Calculations on GaAlSb2 (P3m1) with DFT-PBE yield an elastic constant C44 of 21.16 GPa.

In the lab, Se (P3121) shows a C44 of 14.9 GPa (hexagonal, single crystal, 300 K) and a Poisson's ratio of 0.27. With PET-MAD-S 1.6+D3(BJ) (machine-learned potential), we obtain for Se (P3121) (remark: doubtful: it relaxed to a cell whose proportions differ from the given one's by over 8%) an elastic constant C44 of 15.13 GPa and a Poisson's ratio (Hill average) of 0.239.